Simulation summary

the reaction RhH(PF3)4* → RhH(PF3)3* + PF3* on Si-terminated MnP-type RhSi(011) (axes b < a < c) precovered with 5.1 I per nm² (1.58 nm² surface supercell) was studied in rev-vdW-DF2 (remark: this method missed its lab check on clean surfaces' barriers; the layer rearranges into a higher form than its reference, and a lower one may exist; the search may have missed a lower arrangement of the layer), where its activation energy from the adsorbed reactant equals 1.09 eV and its E_TS relative to the gas-phase reactant equals 0.66 eV.
crystalline GaAs (F-43m) containing 6.25 Sn_Ga impurities per hundred Ga sites (1.4×10²¹ cm⁻³) (neutral dopants arranged periodically, fixed undoped r2SCAN cell, without spin-orbit interaction) was studied in LAK on r²SCAN geometries (remark: not checked against measurements; the Fermi level is uncertain; the sampled k-points may miss some valleys), where its E_F relative to the CB edge equals 0.664 eV.
The reaction MoCl5 → MoCl4* + Cl* at a full inhibitor layer of butanethiol (bound by BuSH + OH* → C4H9S* + H2O; 3.0 per nm²), less one molecule per cell, on hydroxylated monoclinic ZrO2(-111) facet bearing 4.5 bridging OH groups per square nanometer (1.33 nm² surface unit cell) was studied in optB88-vdW//r²SCAN+rVV10 (remark: not checked against measurements), where its energy of the adsorbed products relative to the separated reactants equals -2.03 eV.
C40 TaGe2 (cell and coordinates from the r²SCAN meta-GGA) was studied in DFT-HSE06, where its average Fermi velocity equals 5.86 ×10⁵ m/s.
the gas-phase ligand exchange InCp + AlCl3 → InCl + AlCpCl2 was studied in ωB97M-V//ωB97X-D3(BJ) (remark: not checked against measurements), where its ΔH of reaction at 298 K equals 22.1 kJ/mol, its Gibbs free energy of the products relative to the reactants at 100 °C and 1 bar equals 17.3 kJ/mol, its Gibbs free energy of the products relative to the reactants at 200 °C and 1 bar equals 16.3 kJ/mol, its Gibbs free energy of the products relative to the reactants at 300 °C and 1 bar equals 15.3 kJ/mol and its Gibbs free energy of the products relative to the reactants at 400 °C and 1 bar equals 14.4 kJ/mol.
The reaction [C2H5O]* + Mo(NtBu)2(NMe2)2 → NMe2* + [C2H5O]Mo(NtBu)2(NMe2) (Mo(NtBu)2(NMe2)2 = bis(tert-butylimido)bis(dimethylamido)molybdenum) at a full inhibitor layer of ethanol (bound by EtOH → C2H5O* + ½ H2; 5.9 per nm²) on clean molybdenum (110) surface (surface cell area 1.54 nm², p = 10 Pa) was studied in transition-state theory on rev-vdW-DF2//r²SCAN+rVV10 (remark: not checked against measurements; from a constrained structure, not a true saddle; the separated products may be too high; with estimated vibrations), where its common logarithm of the net per-site reaction rate in s⁻¹ at 150 °C, competition from other reactions ignored equals -21.5, its common logarithm of the net per-site reaction rate in s⁻¹ at 250 °C, competition from other reactions ignored equals -18.7 and its common logarithm of the net per-site reaction rate in s⁻¹ at 350 °C, competition from other reactions ignored equals -16.7.
An inhibitor layer of tris(dimethylamino)(methyl)silane (bound by SiMe(NMe2)3 + H* → SiC5H15N2* + C2H7N) on a-HfO2 with an OH site density of 6.7 sites/nm² (1.19 nm² surface unit cell) was studied in rev-vdW-DF2//r²SCAN+rVV10 (remark: r2SCAN+rVV10 missed its lab check on layers' densities and losses; one patch of a glass that a learned potential made; this layer may not form), where its reaction energy per added molecule from 0 to 0.8 per nm² equals -1.27 eV, its reaction energy per added molecule from 0.8 to 1.7 per nm² equals -1.26 eV and its reaction energy per added molecule from 1.7 to 2.5 per nm² equals -0.28 eV.
W on Al's site in NiAl (space group Pm-3m) was studied in DFT-r2SCAN, where its point-defect relaxation volume from a 216-site supercell calculation equals 5.1 Å^3, its d_min(defect–Ni) equals 2.48 Å and its QTAIM charge of the W defect atom equals 0.40 e.
Within TASK on r²SCAN geometries, InAs:O (F-43m, N_O = 5.6×10²⁰ cm⁻³, 3.12% of As sites) (without spin-orbit coupling, r2SCAN+rVV10 cell size and shape kept as before doping, periodically spaced neutral dopants) (remark: not checked against measurements; its carriers are neither clearly free nor bound) is found to have a VBM shift upon doping, with host-core alignment of -0.067 eV, a spectral weight retained by the valence band edge of 92 % and an atom-projected weight of O at the valence band edge E_V of 0.9 %.
Within DFT-r2SCAN, tetragonal (P42/nmc) HfO2 with Ca on 3.12% of the cation sites and compensating vacancies on 1.56% of the O sites (stress-free, one quasi-random Hf31CaO63 cell) (remark: the same calculation in r2SCAN+rVV10 missed its lab check; the tetragonal cell is distorted, and is tetragonal only on average; linear only in small fields; functionals disagree widely; the atoms moved further after the cell was relaxed, which leaves some stress) is found to have a one third of the trace of the static dielectric tensor at fixed strain of 34.6, a smallest principal value of ε_r^S (static) of 19.3, an intermediate principal value of the clamped static dielectric tensor of 36.3 and a maximum principal static dielectric constant, strain-clamped of 48.3.
Within DFT-HSE06, tetragonal (P42/nmc) Hf0.5Zr0.5O2 with La on 3.12% of the cation sites, Ga on 3.12% of the cation sites and compensating vacancies on 1.56% of the O sites (stress-free, one quasi-random Hf15Zr15LaGaO63 cell) (remark: not checked against measurements; the tetragonal cell is distorted, and is tetragonal only on average) is found to have a shortest pseudocubic lattice parameter of 5.085 Å, a median of the three pseudocubic lattice parameters of 5.099 Å and a pseudocubic long-axis length of 5.208 Å.
Within DFT (LDA), wurtzite AlN alloyed with Mg and W at 12.5% and 4.17% of the cation sites, respectively (fully relaxed, single Al40Mg6W2N48 SQS) is found to have a √(C_33^D/ρ) of 9.28 km/s.
A vacancy–gallium defect pair (V_In–Ga_In) in cubic In2O3 (charge 0, spin 1/2, on the In site with 6 O at a mean 2.19 Å and the In site with 6 O at a mean 2.19 Å, about C1 symmetry, nucleus: O with 4 In at 2.17 to 2.23 Å, 3.6 Å from the atom with the most spin) was studied in PBEsol on HSE06 geometries, where its Fermi contact hyperfine coupling a_iso of ¹⁷O equals -4.95 MHz, its anisotropic ¹⁷O hyperfine coupling constant b (A∥ = a + 2b) equals -4.44 MHz, its C_Q(¹⁷O) equals -1.14 MHz and its spin density integrated over the atom's Voronoi cell equals 0.026 electrons.
Within DD-PBE0 on r²SCAN geometries, interstitial Rh in a-SiCN:H with 39 at.% H (net charge 0, mean of per-cell minimum-energy sites) (remark: not checked against measurements; the glass is a bond-switching model) is found to have a solution energy with a gas-phase Rh atom as reference of -2.82 eV.
Within ωB97M-V//ωB97X-D3(BJ), the dissociation of FeO(OH)⁺ into FeO⁺ and OH in the gas phase (remark: not checked against measurements; the double hybrid and the other functionals disagree) is found to have an energy of dissociation at 0 K of 2.67 eV.
a-Ga-Zn-O (Ga:Zn = 1:5) containing an F_i defect (fluoride site at q = -1, F–Zn bond lengths 1.93 and 1.99 Å, Fermi level at the CBM, referenced to ½F2) was studied in DFT-r2SCAN (remark: a learned potential made the glass; not checked against measurements; one site in one model), where its E_form, charge state -1 equals -3.33 eV.